Computed values

CsBrCl<sub>2</sub> in R-3m, #166
functional: HSE06+BSE
binding energy of the lowest direct exciton: 2.727 eV
energy of the lowest bright exciton: 3.252 eV

AcHFI in R3m, #160
functional: HSE06+BSE
binding energy of the lowest direct exciton: 0.729 eV
energy of the lowest bright exciton: 4.552 eV
refractive index at 589 nm with excitons: 2.234

CaF<sub>2</sub> in Fm-3m, #225
functional: HSE06+BSE
binding energy of the lowest direct exciton: 1.420 eV
energy of the lowest bright exciton: 8.178 eV
refractive index at 589 nm with excitons: 1.574
measured: exciton binding energy 1 eV (single crystal, from exciton peak to conduction band bottom, spectra accuracy about 0.6 eV, X-ray emission/quantum yield spectra), refractive index 1.434 (average index)

Na<sub>4</sub>SiGeO<sub>6</sub> in Cm, #8, 2 + 2 superlattice
functional: G0W0+BSE
binding energy of the lowest direct exciton: 1.089 eV
refractive index at 589 nm with excitons: 1.583

HfGeO<sub>4</sub> in I4<sub>1</sub>/a, #88
functional: HSE06+BSE
binding energy of the lowest direct exciton: 0.437 eV
energy of the lowest bright exciton: 5.855 eV
onset of strong absorption (10 per μm): 5.707 eV
reflectance at 589 nm: 12.77 %
refractive index at 589 nm: 2.112

KHSO<sub>3</sub> in P-1, #2
functional: HSE06+BSE
binding energy of the lowest direct exciton: 2.259 eV
energy of the lowest bright exciton: 4.423 eV
refractive index at 589 nm with excitons: 1.688

beta-cristobalite-type GeO<sub>2</sub> in I-42d, #122
functional: G0W0+BSE
binding energy of the lowest direct exciton: 1.212 eV
energy of the lowest bright exciton: 6.005 eV
refractive index at 589 nm with excitons: 1.651
measured: GeO2 (amorphous): refractive index 1.607 (at 589 nm)